A free-standing 2D crystal of AsBr2ClSb2 (Pmn2_1) (2 layers thick) was studied in PBE+D3(BJ) (remark: doubtful: the cells may differ in a second way, such as a distortion that only some of them made, so their differences needn't come from the stated change), where its calculated direct gap E_g,dir equals 1.006 eV.
Within vdW-DF-cx, a neutral Nb vacancy defect in A15 niobium-germanium (32-atom supercell) (remark: doubtful) is found to have a density of states N(E) averaged over approximately E_F ± 0.4 eV of 0.951 states/eV per atom.
Within PBEsol, Pd substituting for Cu (site 1 of 2) in famatinite Cu3SbS4 (I-42m) (1 in 12) is found to have a density of states N(E) averaged over approximately E_F ± 0.4 eV of 0.399 states/eV per atom.
Within optB88-vdW, Cl6CsKLaLi (I-4m2) (remark: doubtful: it includes the strain energy of another functional's geometry) is found to have an energy of mixing ΔE_mix (reference states: Cs2LiLaCl6 and K2LiLaCl6, both in space group Fm-3m) of 1.649 meV per atom.